gaseous Co(vtms)(CO)2(NO)⁻, doublet, anion of: dicarbonyl(nitrosyl)(vinyltrimethylsilane)cobalt / ωB97X-D3(BJ) / center-to-ligand d_min(Co–C) 1.771 Å / longest Co(center)–C(ligand) distance 2.051 Å / internuclear separation R(Co–N) 1.852 Å / C–Co–C interatomic angle 102 ° / min ∠C-Co-N 106 ° / largest C–Co–N bond angle 120 °